First-principles data

Crystal; Space group; Functional; Result
C24H16F4I2N2; P-1; r²SCAN+rVV10; "elastic constant (C45) 7.9 GPa; elastic constant (C46) -10.1 GPa; elastic constant (C56) -14.1 GPa"
AgPdF5; Immm; r2SCAN meta-GGA; "magnetisation 0.035 T; spin polarisation at Fermi level -50 %"
Ba2Cu3P4; Ibam, no. 72; r2SCAN meta-GGA; "permittivity at 633 nm (ε1) 12; permittivity at 633 nm (ε2) 9.6"
CsDyMo2O8; P2/c, no. 13; r2SCAN meta-GGA; "electron mass (normal to the ab plane) 2.2 m_e; electron mass (along b) 2.3 m_e; electron mass (along a) 21 m_e"